Simulation summary

TiMo (Pm-3m) by PBEsol => density of states within about 0.2 eV of the Fermi energy 1.671 states/eV per atom, average band velocity magnitude at EF 4.372 10⁵ m/s, energy difference ΔE with respect to the C2/m phase -125.5 meV per atom
alpha-Ga₂O₃ (R-3c), (0001) in-plane biaxial strain of +3%, no out-of-plane cell relaxation by PET-MAD-S 1.6 (machine-learned potential) => ΔE vs. the undeformed cell 28.86 meV per atom, average of the two in-plane principal stresses (tension taken as positive) 14.96 GPa